Computed values

Within PBEsol, rhombohedral Pb4SnSTe4 (No. 160) is found to have a volume of 31.3 Å³ per atom. tetragonal Cu3AgCl4 (No. 121) ((001)-plane biaxial strain: +0.8%) was studied in r2SCAN, where its volume equals 20.9 Å³ per atom. Within rVV10, triclinic IBrCl2 (No. 2) (remark: without LO-TO splitting) is found to have a highest zone-center phonon frequency of 280 cm⁻¹. Within r2SCAN, tetragonal Cr2RhAu5 (No. 139) is found to have a density of 15.13 g/cm³, a mean distance to the nearest neighbour of 2.847 Å, a lattice constant a of 5.694 Å, a lattice constant c of 8.065 Å and a mean distance from the Rh site to its 12 nearest neighbours of 2.849 Å. KBaP (F-43m) was studied in PBEsol, where its mean electron effective mass equals 0.26 electron masses. orthorhombic Pt3Rh (No. 65) was studied in PBEsol, where its theoretical band gap equals 0.00 eV. orthorhombic HfSi (No. 63) was studied in HSE06 (remark: doubtful), where its mean Fermi velocity equals 6.311 10⁵ m/s. Within PET-OMat-S+D3(BJ) (machine-learned potential), AuS2Cl (C2221) (on the lattice of AuS2Br) is found to have a lowest optical phonon at the zone centre (negative if imaginary) of 47.74 cm⁻¹.